compound	symmetry	case	functional	remark	result
CrB-type TaB	-	(111) face	r²SCAN	on (111), nearest to B and Ta	r2SCAN NH3* dissociation barrier 1.03 eV; r2SCAN transition-state energy for NH3 dissociation -0.35 eV; final-state energy for NH3 dissociation onto adjacent sites (r2SCAN) -1.50 eV
BiSn3La8ON2F	P21	(101) face	r²SCAN	on (101), N next to La, H to La and Sn	r2SCAN NH3* dissociation barrier 0.70 eV; r2SCAN transition-state energy for NH3 dissociation -0.23 eV; final-state energy for NH3 dissociation onto adjacent sites (r2SCAN) -1.48 eV
Mg15ScLi2Ge9	F222	(331) face	r²SCAN	on the ScMg8 side of (331), N next to Sc, H to Ge and Sc	r2SCAN NH3* dissociation barrier 0.95 eV; r2SCAN transition-state energy for NH3 dissociation -0.37 eV
TaZr3C4	Pm-3m	(100) face	r²SCAN	on the ZrTaC2 side of (100), N next to Ta, H to C and Ta	r2SCAN NH3* dissociation barrier 0.92 eV; r²SCAN barrier height Eb for dissociative chemisorption of gaseous NH3 0.08 eV; r2SCAN transition-state energy for NH3 dissociation 0.08 eV
Zr16Ca3SrC12N8	R-3m	(0001) face	r²SCAN	on (0001), N next to Sr, H to N and Sr	r2SCAN NH3* dissociation barrier 0.16 eV; r2SCAN transition-state energy for NH3 dissociation -0.77 eV
SrLaCu2Ge2N2	P4mm	(111) surface	r²SCAN	on the second side of (111), nearest to La and N	r2SCAN NH3* dissociation barrier 0.60 eV; r2SCAN transition-state energy for NH3 dissociation -0.17 eV; final-state energy for NH3 dissociation onto adjacent sites (r2SCAN) -0.51 eV
Ti2CO	I41/amd	(100) surface	r²SCAN	on (100), N next to Ti, H to C and Ti	r2SCAN NH3* dissociation barrier 0.99 eV; r²SCAN barrier height Eb for dissociative chemisorption of gaseous NH3 0.12 eV; r2SCAN transition-state energy for NH3 dissociation 0.12 eV
Th3La2CN4	R-3m	(10-110) face	r²SCAN	on (1 0 −1 10), N next to Th, H to La, N and Th	r2SCAN NH3* dissociation barrier 0.35 eV; r2SCAN transition-state energy for NH3 dissociation -0.27 eV